Calculated properties

Calculations on tetragonal SnIn (P4/mmm, #123) with hybrid DFT (HSE06) yield a density of states within about 0.2 eV of the Fermi level of 0.409 states/eV per atom. With hybrid DFT (HSE06), we obtain for monoclinic BiLiNa3Cs2As (Pm, #6) a volume of 35.9 Å³ per atom. With DFT (r2SCAN), we obtain for cubic TaBaO3 (Pm-3m, #221) (constrained to the BaScO3 lattice) an electron-phonon coupling constant λ of 0.272 and an electrons' mean free path at 300 K of 11.04 nm. With DFT (LDA), we obtain for cubic Rb3OI (Pm-3m, #221) an elastic constant C44 of 10.86 GPa, a Poisson's ratio (Hill average) of 0.248, a longitudinal speed of sound in a polycrystal of 3.149 km/s, a transverse speed of sound in a polycrystal of 1.823 km/s and an elastic Debye temperature of 189.6 K. With hybrid DFT (HSE06), we obtain for Pd3PtAg2S6 (P-3m1) a lowest optical phonon at the zone centre (negative if imaginary) of 40.13 cm⁻¹. With DFT (r2SCAN), we obtain for CdAgZn (P-6m2) a density of 9.078 g/cm³, a mean distance to the nearest neighbour of 2.722 Å, a lattice constant a of 4.573 Å, a lattice constant c of 2.885 Å and a mean distance from the Cd site to its 14 nearest neighbours of 2.991 Å. Calculations on rhombohedral ordered Ga0.5Al0.5N (R-3m, #166) (9 GPa) with CAM-B3LYP yield a calculated smallest direct gap of 7.654 eV. In experiments on unstrained Nb3Rh (A15, Pm-3n), the band gap is 0 eV (a metal, no gap). With DFT (LDA), we obtain for Nb3Rh (Pm-3n) (+1% uniaxial strain along [110]) a calculated band gap of 0.00 eV. Calculations on rhombohedral SnZr2N (R-3m, #166) with DFT (r2SCAN) yield a formation energy of -1.17 eV per atom. With TM, we obtain for AgCd2AlTe4 (I-42m) (+3% biaxial strain in the (001) plane, other dimensions held) an energy relative to the unstrained cell of 15.21 meV/atom and a mean in-plane stress, positive in tension of 2.497 GPa. With hybrid DFT (HSE06), we obtain for tetragonal Li2K2SSe (P4mm, #99) a volume of 23.0 Å³ per atom. Calculations on Re4S4Te3Se (R3m) with MACE-MPA-0 (machine-learned potential) yield a shear modulus (Hill average) of 43.54 GPa, a Young's modulus (Hill average) of 112.0 GPa, a highest zone-centre vibration of the computed cell of 420.4 cm⁻¹, an energy of mixing from ReSTe and ReSSe in the F-43m structure of 4.755 meV/atom, a Poisson's ratio (Hill average) of 0.286 and a longitudinal speed of sound in a polycrystal of 4.099 km/s. Calculations on cubic Nb3ZrC4 (Pm-3m, #221) with DFT (r2SCAN) (remark: without LO-TO splitting) yield a highest zone-center phonon of 646 cm⁻¹. Calculations on cubic PbCo2Sc (Fm-3m, #225) with DFT-PBEsol yield a density of states within about 0.2 eV of the Fermi level of 0.412 states/eV per atom, a mean Fermi velocity of 4.153 10⁵ m/s, a spin polarisation near the Fermi level of 65.77 %, a shear modulus (Hill average) of 68.57 GPa, a Young's modulus (Hill average) of 177.4 GPa and an elastic constant C11 of 212.4 GPa. With DFT (r2SCAN), we obtain for tetragonal Pt2CoSc3 (P4/mmm, #123) a formation energy of -1.02 eV per atom. With DFT-PBEsol, we obtain for monoclinic V3Ba2O9 (P21, #4) ((001) biaxial strain, ε = -1%) a largest spin moment on one atom of 0.712 μB, an energy relative to the unstrained cell of 1.141 meV/atom and a mean in-plane stress, positive in tension of -1.256 GPa.